Simulation summary

amorphous Si3N4 with 4.3 NH2 and 4.3 NH per nm², reaction hexyne → C6H10* (in which the surface's Si-N bond parts; hexyne = 3-hexyne), 1.16 nm² cell / r2SCAN+rVV10 (remark: this method missed its lab check on barriers; its edge-sharing tetrahedra may be unusually reactive; one patch of a glass that a learned potential made; the adsorbed and transition states count from slightly different forms of the surface; the reference surface relaxed to a lower form; the slab has a lower form; the surface rearranged as it relaxed) / activation barrier (from the adsorbed state) 2.00 eV
bismuth adatom on free-standing single-layer 1T-SnS₂ / HSE06 (remark: a further charge may be stable) / most stable charge with Fermi level in mid gap 1 e / highest stable charge 2 e / lowest stable charge 0.00 e
wurtzite GaN with In replacing Ga at the 180° domain wall on (213̄0), IDB* structure, kink-kink separation 2.5 cells, kink-mediated wall motion using the existing kinks, defect charge state q = 0, areal density 1/(87 Å²) on the wall / LDA on r2SCAN+rVV10 geometries (remark: not checked against measurements) / barrier for the wall to step through the defect (easier direction) 1.083 eV / barrier for the wall to step through the defect (harder direction) 1.088 eV / highest overall climb for the wall to pass the defect (easier direction) 1.290 eV / highest overall climb for the wall to pass the defect (harder direction) 1.299 eV / barrier for the same area of wall without the defect 1.146 eV
amorphous SiO₂ with a methylated surface, used as a model of SiOCH, having 2.8 Si-CH₃ and 1.4 OH per square nanometer, reaction C2F3O2* + H2 → CF3COOH + H* at a full inhibitor layer of CF3COOH (bound by CF3COOH + OH* → C2O2F3* + H2O; 0.7 per nm²), A = 1.45 nm² per cell / r2SCAN+rVV10 (remark: one patch of a glass that a learned potential made; the slab may have a lower form) / H-O distance at the transition state (a bond that the reaction forms) 1.35 Å / H-Si distance at the transition state (a bond that the reaction forms) 1.70 Å / H-H distance at the transition state (a bond that the reaction breaks) 0.91 Å / O-Si distance at the transition state (a bond that the reaction breaks) 1.86 Å / lower bound on the transition state's imaginary frequency 695 cm-1 / zero-point correction to the transition-state energy (relative to the separated reactants) 0.15 eV
Hf₀.₅Zr₀.₅O₂ in the tetragonal P42/nmc structure with Sr replacing 9.38% of the cations, charge-balanced by vacancies on 4.69% of the O sites, fully relaxed, single Zr₁₅Hf₁₄Sr₃O₆₁ SQS / r2SCAN+rVV10 (remark: the tetragonal cell is distorted, and is tetragonal only on average; the cell is held, and may deform if free; nearer to cubic than to tetragonal) / effective polar phonon frequency 215 cm-1
monoclinic Li₉Al₄ (C2/m), r2SCAN-relaxed structure, b < c < a / LAK / product ρλ of resistivity and mean free path (constant mean free path, from the conductivity's mean over directions) 21.6 ×10⁻¹⁶ Ω m²
the reaction CH3C(O)CHCCHCH* → CH3C(O)CHCCHC* + H* on Ir(111) / harmonic transition-state theory on RPBE//rev-vdW-DF2 / log10 of the forward rate constant in s⁻¹ (200 °C) 8.2 / log10 of the forward rate constant in s⁻¹ (300 °C) 9.1 / log10 of the forward rate constant in s⁻¹ (400 °C) 9.7 / log10 of the backward rate constant in s⁻¹ (300 °C, per site at unit coverages) 8.8
clean cobalt (0001) surface, ordered monolayer of the phosphonic acid C6H7O3P (R-PO(OH)2 → RPO3* + H2, R = phenyl), areal density 3.81 nm⁻², 2-molecule supercell / BEEF-vdW on rev-vdW-DF2 geometries (remark: not checked against measurements; uncertain by about 0.2 μB) / change in the ferromagnetic slab's spin moment on coating 0.3 μB per molecule
zinc-blende SiGe, Cᵢ defect, an ordered alloy, charge -1, spin 1/2, about Cs symmetry, nucleus: C with 2 Si at 1.78 Å and 1 Ge at 1.88 Å, part of the defect, 1.88 Å from the atom with the most spin / r2SCAN on HSE06 geometries / net spin on the atom (in its Voronoi cell) 0.020 electrons
4H-silicon carbide, O_C defect, ground-state structure at each charge state q / HSE06 (remark: not checked against measurements) / transition level above valence band (+2/+1) 2.07 eV / pressure coefficient of the transition level's height above the valence band (+2/+1) 17 meV/GPa / pressure coefficient of the transition level's depth below the conduction band (+2/+1) -14 meV/GPa
pristine Ru(0001), reaction HfCp(OMe)3 → C8H13HfO3* + H* (by C-H scission; HfCp(OMe)3 = (cyclopentadienyl)trimethoxohafnium) at a full inhibitor layer of butanethiol (bound by BuSH → C4H9S* + ½ H2; 5.7 per nm²), less one molecule per cell,, A = 1.57 nm², P = 10 Pa / transition-state theory on rev-vdW-DF2//r2SCAN+rVV10 (remark: not checked against measurements; an unconfirmed saddle; assumes that the H is carried off; with estimated vibrations) / log10 of the net rate per site in s⁻¹, ignoring competing reactions (150 °C) -17.0 / log10 of the net rate per site in s⁻¹, ignoring competing reactions (250 °C) -14.9 / log10 of the net rate per site in s⁻¹, ignoring competing reactions (350 °C) -13.5
pristine Cu(111), reaction SiH2(NEt2)2 → C8H21N2Si* + H* (by C-H scission; SiH2(NEt2)2 = bis(diethylamino)silane), A = 1.48 nm² per cell / rev-vdW-DF2//r2SCAN+rVV10 (remark: r2SCAN+rVV10 missed its lab check on barriers) / activation barrier (from the adsorbed state) 0.98 eV / transition-state energy (relative to the separated reactants) -0.21 eV